Simulation summary

r²SCAN gives a small electron polaron in lanthanum magnesium titanate (P2_1/c, No. 14) an energy gain upon self-trapping of 0.62 eV, a level position below the CBM of 1.50 eV, a distortion energy E_dist of 0.88 eV and a hopping activation energy Ea of 0.27 eV.

r2SCAN with HSE06 band edges gives interstitial nitrogen in calcium silicon nitride (Pbca, No. 61) (in the growth that favours it most) (remark: further charges may be stable) an E_form (EF at midgap) of 2.88 eV.

HSE predicts that interstitial nickel (Ni_{i}) diffusion in alumina (C2/m, No. 12) (θ-phase, neutral charge state) has a migration energy along [0 1 0] of 0.48 eV.

r2SCAN+rVV10 with HSE06 band edges predicts that indium-site tin in ordered CuIn0.5Al0.5Te2 (I-4, No. 82) (in the growth that favours it most) has a charge-state +1 formation energy (EF at the VB maximum) of -0.04 eV, a charge-state 0 formation energy (EF at the VB maximum) of 0.77 eV and a charge-state -1 formation energy (EF at the VB maximum) of 1.93 eV.

r²SCAN predicts that the (21-30) face of 6H-zinc sulfide (a half layer of ZnS termination above ZnS, from the bulk band edges) has a valence band maximum below the vacuum level of 6.3 eV. Experimentally, ZnS (phase not stated) has an ionisation energy of 7.5 eV.

r2SCAN+U predicts that a neutral vacancy on the oxygen sublattice in Sr4MnTiO8 (Cmmm, No. 65) (site 8o at 0.25 0 0.25, O-rich) has a defect formation energy of 3.7 eV.

r2SCAN with HSE06 band edges predicts that P on S's site in Na6MgS4 (P63mc) (site 2b at 1/3 2/3 0.06) has a full width at half maximum of the emission band at 300 K for hole capture at charge -1 of 0.45 eV.

r²SCAN predicts that the (001) face of hafnium silicon selenide (P4/nmm, No. 129) (Se termination above Hf) has a cleavage energy of 10.4 meV/Å² and a mean of the two principal surface stresses (tension positive) of 0.6 N/m.

r2SCAN+rVV10 with HSE06 band edges predicts that a vacancy on the oxygen sublattice in C4H4BrN2NaO3 (C2/c, No. 15) (site 8f at 0.15 0.12 0.37) (remark: further charges may be stable) has a zero-phonon energy for electron capture at a centre of charge +1 of 4.14 eV, an E_rel (e⁻ capture at q = +1) of 1.16 eV, a mean phonon energy ħω for electron capture at q = +1 of 132 meV, a classical CC-diagram barrier to nonradiative electron trapping by a defect of charge +1 of 1.91 eV, a luminescence peak if a centre of charge +1 captures an electron radiatively of 2.98 eV and a PL band width W(300 K) for electron capture by the +1 state of 0.93 eV.

r²SCAN gives a small electron polaron in Cu8SiSe6 (Pmn2_1, No. 31) (remark: By its imaginary polar vibration the perfect crystal would distort at 0 K, and these numbers are for the undistorted form; no self-trapped carrier was found) an energy gain upon self-trapping of 0.00 eV.

r2SCAN with HSE06 band edges predicts that a gallium-on-copper antisite in ordered CuGaTe0.5S1.5 (C2, No. 5) (in the growth that favours it most) (remark: further charges may be stable) has a charge-state +2 formation energy (EF at the VB maximum) of -0.39 eV, a charge-state 0 formation energy (EF at the VB maximum) of 1.61 eV and a charge-state -1 formation energy (EF at the VB maximum) of 3.58 eV.

HSE predicts that interstitial bromine (Br_{i}) diffusion in ordered Hf0.5Zr0.5O2 (Pc, No. 7) (ordered ferroelectric, 1+ charge state) has a migration energy along [0 0 1] of 1.29 eV.